With rev-vdW-DF2//r²SCAN+rVV10, we obtain for the reaction Ru(acac)2(CO)2 → Ru(acac)2(CO)* + CO (Ru(acac)2(CO)2 = bis(acetylacetonato)dicarbonylruthenium) on amorphous Al2O3 with 7.2×10¹⁴ OH/cm² (2.22 nm² surface unit cell) (remark: r2SCAN+rVV10 missed its lab check on barriers; a higher saddle may lie on the way; an unconfirmed saddle; one patch of a glass that a learned potential made; the slab has a lower form) an activation energy from the adsorbed state of 2.18 eV and an ETS relative to the separated reactants of 0.87 eV.
With RPBE//r²SCAN+rVV10, we obtain for the reaction Ru(EtCp)* + H2 → RuH(EtCp)* + H* (with that H on an atom that held the fragment) on TiN(111), with a full layer of O in the places of the next N, and H on one O in three, carrying the product of O-H* + Ru(EtCp)(NC4H4) → O-Ru(EtCp)* + pyrrole (0.93 nm² surface unit cell) (remark: not checked against measurements; the precursor's own reaction is doubtful) an activation energy from the adsorbed state of 0.67 eV, an ETS relative to the separated reactants of 0.70 eV and an energy change of reaction from isolated reactants to adsorbed products of 0.50 eV.
Calculations on the reaction C8H18O3P* + H2O → OctPO3H2 + OH* at a full inhibitor layer of octylphosphonic acid (bound by OctPO3H2 + OH* → PC8H17O3* + H* + H2O; 5.0 per nm²) on amorphous HfO2 with 6.7 OH per nm² (1.19 nm² cell) with optB88-vdW//r²SCAN+rVV10 (remark: r2SCAN+rVV10 missed its lab check on layers' densities and losses; a higher saddle may lie on the way; an unconfirmed saddle; one patch of a glass that a learned potential made; other bonds change too; the top comes before the co-reactant splits) yield an activation energy from the adsorbed state of 0.58 eV and an ETS relative to the separated reactants of 0.31 eV.
With HSE06-D3(BJ)//r²SCAN+rVV10, we obtain for the reaction Mo(PhEt)2 → Mo(PhEt)* + PhEt (Mo(PhEt)2 = bis(ethylbenzene)molybdenum) on Si(100)-(2×1), with one Cl on each dimer atom (1.18 nm² cell) (remark: r2SCAN+rVV10 missed its lab check on barriers; a lower path may exist; an electron probably moves on adsorption; from a constrained structure, not a true saddle; its electronic state is in doubt) an activation energy from the adsorbed state of 2.31 eV.
With rev-vdW-DF2//r²SCAN+rVV10, we obtain for the reaction O-H* + Ru(EtCp)(dmpd) → O-Ru(dmpd)* + EtCpH (Ru(EtCp)(dmpd) = (2,4-dimethylpentadienyl)(ethylcyclopentadienyl)ruthenium) on amorphous WO3 with 4.1 OH per nm² (a model of tungsten's native oxide) (1.46 nm² cell) (remark: r2SCAN+rVV10 missed its lab check on barriers; one patch of a glass that a learned potential made) an activation energy from the adsorbed state of 0.72 eV and an ETS relative to the separated reactants of -0.19 eV.
With rev-vdW-DF2//r²SCAN+rVV10, we obtain for the reaction [C4H9S]* + MoCl5 → Cl* + [C4H9S]MoCl4 at a full inhibitor layer of butanethiol (bound by BuSH + OH* → C4H9S* + H2O; 3.8 per nm²), less one molecule per cell, on disordered RuO2 layer on Ru(0001), with 3.8 OH per nm² (a model of ruthenium's native oxide) (1.57 nm² cell) (remark: not checked against measurements; from a constrained structure, not a true saddle; its electronic state is in doubt; one patch of a glass that a learned potential made; the adsorbed precursor is ionized, so this holds only at about one per cell; the reference layer relaxed to a lower form) an activation energy from the adsorbed state of 0.25 eV.
Calculations on the reaction F* + MoOCl4 → Cl* + MoOFCl3 on F-terminated amorphous SiO2 (4.1 F nm⁻²) (1.45 nm² surface unit cell) with r²SCAN+rVV10 (remark: this method missed its lab check on barriers; a higher saddle may lie on the way; one patch of a glass that a learned potential made; the slab has a lower form) yield an activation energy from the adsorbed state of 1.28 eV and an ETS relative to the separated reactants of 0.58 eV.
With optB88-vdW//r²SCAN+rVV10, we obtain for the reaction MoO2Br* + H2 → MoHOBr(OH)* on hydroxylated monoclinic ZrO2(-111), with 4.5 bridging OH per nm², carrying the product of O-H* + MoO2Br2 → O-MoO2Br* + HBr (1.33 nm² cell) (remark: not checked against measurements) an activation energy from the adsorbed state of 1.81 eV, an ETS relative to the separated reactants of 1.63 eV and an energy change of reaction from isolated reactants to adsorbed products of 0.48 eV.
With r²SCAN+rVV10, we obtain for the reaction Mo(cht)(CO)2* + H2 → Mo(cht)(CO)(H2)* + CO on AlN(0001), with NH2 on three in four of the top Al atoms and NH3 on the rest, carrying the product of Mo(cht)(CO)3 → Mo(cht)(CO)2* + CO (1.00 nm² cell) (remark: not checked against measurements; the ligand could probably leave far faster unaided; the polar slab has an unscreened field) an activation energy from the adsorbed state of 2.03 eV and an ETS relative to the separated reactants of 1.95 eV.
With optB88-vdW//r²SCAN+rVV10, we obtain for the reaction Ru(C6H6)(chd) → Ru(C6H6)* + chd (Ru(C6H6)(chd) = (benzene)(1,3-cyclohexadiene)ruthenium) on OH- and NH-terminated β-Si3N4(0001) (6.0 OH/nm², 6.0 NH/nm²) (1.50 nm² surface unit cell) (remark: r2SCAN+rVV10 missed its lab check on barriers; a higher saddle may lie on the way; a lower path may exist; a structure isn't fully relaxed; the saddle covers only part of the step; the saddle may be that of another motion; the slab has a lower form) an activation energy from the adsorbed state of 3.48 eV and an ETS relative to the separated reactants of 2.62 eV.
With ωB97M-V//r²SCAN+rVV10, we obtain for the reaction C6H6N* + H* → aniline at a full inhibitor layer of aniline (bound by aniline + OH* → C6H6N* + H2O; 3.3 per nm²) on hydroxylated (0001) surface of hexagonal La2O3 with 10.0 OH groups per nm² (1.20 nm² surface unit cell) (remark: r2SCAN+rVV10 missed its lab check on layers' densities and losses; the slab has a lower form; the surface has many forms, and lower ones may exist) an activation energy of 0.91 eV and a ΔE_rxn (adsorbed products) of 0.56 eV.
Calculations on the reaction [C6H6N]* + MoF6 → F* + [C6H6N]MoF5* at a full inhibitor layer of aniline (bound by aniline → C6H6N* + ½ H2; 2.6 per nm²) on clean (110) surface of molybdenum (1.54 nm² surface unit cell) with optB88-vdW//r²SCAN+rVV10 (remark: not checked against measurements; the adsorbed precursor is ionized, so this holds only at about one per cell) yield an activation energy from the adsorbed state of 0.80 eV.
Calculations on the reaction O-H* + MoOCl4 → O-MoOCl3* + HCl on Si0.5Ge0.5(100), with OH on each dimer's Si and H on its Ge, on alternate sides of the row (1.22 nm² cell) with HSE06-D3(BJ)//r²SCAN+rVV10 (remark: r2SCAN+rVV10 missed its lab check on barriers; an electron probably moves on adsorption; its electronic state is in doubt; one random arrangement of the alloy) yield an activation energy from the adsorbed state of 0.79 eV.
With r²SCAN+rVV10, we obtain for the reaction C2H5S* + H2O → C2H6S + OH* at a full inhibitor layer of diethyl sulfide (bound by Et2S → C2H5S* + C2H5*; 2.7 per nm²) on clean (110) surface of tungsten (1.48 nm² surface unit cell) (remark: this method missed its lab check on layers' densities and losses; the reference surface relaxed to a lower form) an activation energy from the adsorbed state of 0.72 eV, an ETS relative to the separated reactants of 0.32 eV, an energy change of reaction from isolated reactants to adsorbed products of 0.02 eV, a reaction energy including product desorption, relative to the separated reactants of 1.75 eV, a ΔEr for non-interacting reactants going to non-interacting products, with the surface annealed of 1.40 eV and an energy of desorption of the volatile product of 1.73 eV.
With rev-vdW-DF2//r²SCAN+rVV10, we obtain for the reaction C4H11OSi* → CH2* + C3H9OSi* at a full inhibitor layer of methoxytrimethylsilane (bound by SiMe3(OMe) → SiC4H11O* + ½ H2; 2.5 per nm²) on clean (0001) surface of ruthenium (1.57 nm² surface unit cell) (remark: r2SCAN+rVV10 missed its lab check on layers' densities and losses; an unconfirmed saddle; some of the layer's molecules broke further as it was packed) an activation energy of 0.17 eV.
With optB88-vdW//r²SCAN+rVV10, we obtain for the reaction Ru(C5H5)(CO)2* + H2 → RuH(C5H5)(CO)2* + H* (with that H on an atom that held the fragment) on amorphous TiO2 with 4.1 OH per nm², carrying the product of O-H* + RuCpEt(CO)2 → O-Ru(C5H5)(CO)2* + C2H6 (1.46 nm² cell) (remark: not checked against measurements; one patch of a glass that a learned potential made) an activation energy from the adsorbed state of 1.30 eV and an ETS relative to the separated reactants of 1.18 eV.